When Al3In3WO12 [R3, #146] is calculated with HSE06@PBE, the theoretical band-gap energy is 4.16 eV.

We ran RPBE on a (100) slab of HfNi2Si2 [I4/mmm, #139] (slab thickness = 7.5 Å) (remark: doubtful: it includes the strain energy of another functional's geometry) and found that its specific surface energy is 2.05 J m-2.

When a neutral nitrogen monovacancy (V_N) in TiHf2C2N [I4mm, #107] (30-atom supercell, elemental reference states) is calculated with DFT (r2SCAN) (remark: doubtful), the energy of formation is 3.90 eV.

We ran DFT-PBEsol on a (11-20) slab of delafossite LaCuO2 [R-3m, #166] (slab thickness = 5.7 Å) and found that its E_vac − E_VBM is 3.29 eV.

When a (11-20) slab of ordered In0.5Al0.5P [P3m1, #156] (slab thickness = 6.0 Å) is calculated with DFT (r2SCAN), the E_vac − E_VBM is 5.80 eV.

We ran DFT (r2SCAN) on Cl substituting for O (site 3 of 4) in MgZn2O3 [R3] (16.7% Cl) and found that its lattice constant a is 5.835 Å, its c-axis lattice parameter is 16.39 Å, its average distance from the dopant site to its 4 nearest neighbors is 2.459 Å and its change in cell volume per atom is 13.31 %.

We ran MACE-MPA-0+D3(BJ) (machine-learned potential) on MgCd3Se2S2 [Pm, #6] and found that its volume is 26.3 Å^3/atom.

When the (110) surface of MoGeSi [I4mm] (4.6 Å film) is calculated with WC, the mean density of states in a window of roughly ±0.2 eV centred on E_F is 0.754 states/eV per atom.

When a neutral mercury-on-zinc antisite defect (Hg_Zn) (site 2 of 2) in CdHg3Zn2Te6 [P1, #1] (supercell size: 24 atoms) is calculated with DFT-PBEsol, the theoretical gap between the highest occupied and lowest unoccupied levels is 0.018 eV.

When an atomically thin sheet of HfSSe is calculated with hybrid DFT (HSE06) (remark: doubtful), the E_vac − E_VBM is 6.09 eV.

We ran DFT-PBEsol on a (100) film of WMoSi4 (about 8 Å thick ({001} on the underlying tetragonal axes), with Ge for the outermost Si) and found that its mean density of states in a window of roughly ±0.2 eV centred on E_F is 0.577 states/eV per atom.

When a neutral Ni vacancy (4-fold site) in Ni2P [P-62m] (27-atom cell, Ni-rich) is calculated with LAK (remark: doubtful: it includes the strain energy of another functional's geometry), the energy of formation is 0.61 eV.

When a neutral sulfur-on-selenium antisite defect (S_Se) in CuGaSSe [Cc, #9] (+0.75% biaxial strain in the (001) plane ({001} in the parent tetragonal cell), 32-atom supercell, referenced to the pure elements) is calculated with PW91 (remark: doubtful: it includes the strain energy of another functional's geometry), the energy of formation is -0.31 eV.

We ran rev-vdW-DF2 on an atomically thin sheet of SnTe (stannous telluride) [R-3m, #166] (2 layers thick) and found that its conduction band minimum below the vacuum level is 4.25 eV. Experimentally, SnTe (Fm-3m) has an electron affinity of 4.2 eV (8e+20 carriers per cm³, from Al-Al2O3-SnTe junction, tunnelling).

We ran MACE-MPA-0 (machine-learned potential) on PtCu2 [I4/mmm] (remark: doubtful: it relaxed to a cell whose proportions differ from the given one's by over 8%) and found that its volume is 13.4 Å^3/atom.

We ran DFT (r2SCAN) on a (100) slab of K2Au3 [Immm, #71] (slab thickness = 7.3 Å) and found that its work function is 3.12 eV.